Formula & Symmetry & System & Method & Remark & Result & measured \\
\hline
Pb2ZrTiO6 & Pmm2 & -2.4% biaxial strain in the (010) plane & GGA-PBE & doubtful & orientationally averaged effective hole mass (harmonic average) 0.534 m0 & - \\
monoclinic AlB$_7$N$_8$ & Cm, monoclinic & 1 GPa & GFN1-xTB (tight binding) & doubtful: it relaxed to a cell whose proportions differ from the given one's by over 8% & orientationally averaged effective hole mass (harmonic average) 2.486 m0 & - \\
trigonal ScGe$_2$SbTe$_5$ & P3m1, trigonal & -0.75% isotropic strain within the (0001) plane & rev-vdW-DF2 & - & orientationally averaged effective hole mass (harmonic average) 0.127 m0; E$_{strained}$ − E$_{unstrained}$ 0.901 meV per atom; average in-plane normal stress (+ tensile, − compressive) -0.636 GPa & - \\
ZrGeO4 & Cmmm & - & GGA-PBEsol & - & orientationally averaged effective hole mass (harmonic average) 1.697 m0; G$_{Hill}$ 107.0 GPa; aggregate Young's modulus Y (VRH) 275.9 GPa; polycrystalline Poisson's ratio ν (Hill average) 0.289; v$_L$ (polycrystal) 7.977 km s⁻¹ & - \\
monoclinic titanium tetrabromide & C2/c, monoclinic & - & PBE+D3(BJ) & - & orientationally averaged effective hole mass (harmonic average) 0.914 m0 & - \\
MgGeO2 & P4/nmm & - & WC & doubtful & orientationally averaged effective hole mass (harmonic average) 1.342 m0 & - \\
ordered WSe$_{1.5}$S$_{0.5}$ & - & sheet, uniaxial strain ε$_{xx}$ = +1%, x ∥ shortest lattice vector & GGA-PBE & - & orientationally averaged effective hole mass (harmonic average) 0.423 m0; E$_{strained}$ − E$_{unstrained}$ 1.092 meV per atom; uniaxial membrane stress (negative in compression) 1.158 N/m & - \\
CdZn2Se3 & P3m1 & - & GGA-PBE & - & orientationally averaged effective hole mass (harmonic average) 0.252 m0 & - \\
Bi2Te3 & Pnma & - & SCAN & doubtful & orientationally averaged effective hole mass (harmonic average) 0.261 m0 & Bi2Te3 (R-3m): hole mass = 0.21 m_e (300 K) \\
trigonal ordered W$_{0.5}$Mo$_{0.5}$Se$_{1.5}$Te$_{0.5}$ & P3m1, trigonal & -3.6% isotropic strain within the (0001) plane & r2SCAN+D3(BJ) & - & orientationally averaged effective hole mass (harmonic average) 2.982 m0; E$_{strained}$ − E$_{unstrained}$ 40.71 meV per atom; average in-plane normal stress (+ tensile, − compressive) -8.786 GPa & - \\
CaCO3 & Pnma & - & SCAN & doubtful & orientationally averaged effective hole mass (harmonic average) 2.911 m0 & - \\
Li3PS4 & I-42m & +2% uniaxial strain along [110], other dimensions held & RPBE+D3 & doubtful & orientationally averaged effective hole mass (harmonic average) 1.316 m0 & - \\